Simulation summary

r2SCAN gives CrMnSb2 (P-3m1) an unscreened free-electron (Drude) plasma energy of 4.44 eV, an unscreened plasma energy (minimum over polarisation directions) of 4.30 eV, an energy of the lowest plasmon mode of 16.50 eV, a solar energy absorption of an opaque layer of 48 %, a T_vis of a 10 nm film of 30 % and an energy width ΔE of the hyperbolic window of 0.00 eV. r2SCAN predicts that CaPt5P (P4/mmm) has an unscreened free-electron (Drude) plasma energy of 4.42 eV, an unscreened plasma energy (minimum over polarisation directions) of 4.19 eV, a solar energy absorption of an opaque layer of 43 %, a T_vis of a 10 nm film of 17 %, an energy width ΔE of the hyperbolic window of 0.00 eV and an average imaginary part of the interband relative permittivity (800–2500 nm) of 26. r2SCAN gives Ni4Pt3 (Immm) an unscreened free-electron (Drude) plasma energy of 6.13 eV, an unscreened plasma energy (minimum over polarisation directions) of 5.47 eV, a localised surface plasmon Q factor (−ε_1/ε_2) for 633 nm light of 0.69, a solar energy absorption of an opaque layer of 27 %, a T_vis of a 10 nm film of 19 % and an energy width ΔE of the hyperbolic window of 0.00 eV. r2SCAN gives LaTcRhSi2 (I-4m2) an unscreened free-electron (Drude) plasma energy of 3.58 eV, an unscreened plasma energy (minimum over polarisation directions) of 2.84 eV, an energy of the lowest plasmon mode of 15.50 eV, a solar energy absorption of an opaque layer of 50 %, a T_vis of a 10 nm film of 24 % and an energy width ΔE of the hyperbolic window of 0.00 eV.